BN (F-43m), Be on B's site next to C on N's site, charge 0, atom: Be with 3 N at 1.59 Å and 1 C at 2.04 Å, part of the defect; r2SCAN ΔSCF (remark: such values missed their lab check, which had only other elements; less sure, as charge may have moved towards the hole); ΔE_B(Be 1s) relative to Be_B (q = -1) 1.54 eV
w-AlN, Be-Ge pair (Be_Al–Ge_Al), charge 0, atom: Be with 4 N at 1.80 to 1.92 Å, part of the defect; PBEsol ΔSCF on r2SCAN geometries (remark: such values missed their lab check, which had only other elements); ΔE_B(Be 1s) relative to Be_Al (q = -1) 0.55 eV
monoclinic Ga2O3, Be-Cl pair (Be_Ga–Cl_O), charge +2, on the O site with 3 Ga at 1.84 to 1.94 Å and the Ga site with 4 O at 1.84 to 1.87 Å, atom: Be with 3 O at 1.57 to 1.62 Å and 1 Cl at 2.31 Å, part of the defect; HSE06 ΔSCF on r2SCAN geometries (remark: such values missed their lab check, which had only other elements; the ground state's spin is unsure); ΔE_B(Be 1s) relative to Be_Ga (q = -1) 1.29 eV
zinc-blende InP (F-43m, cubic), Be-P pair (Be_In–P_In), charge -1, atom: Be with 4 P at 2.22 Å, part of the defect; PBEsol ΔSCF on r2SCAN geometries (remark: such values missed their lab check, which had only other elements; one k-point can split like atoms by about 0.3 eV); ΔE_B(Be 1s) relative to Be_In (q = -1) -0.18 eV
wurtzite GaN (P6_3mc, hexagonal), Be-F pair (Be_Ga–F_N), charge +1, atom: Be with 3 N at 1.70 to 1.71 Å, part of the defect; r2SCAN ΔSCF (remark: such values missed their lab check, which had only other elements); ΔE_B(Be 1s) relative to Be_Ga (q = -1) 1.07 eV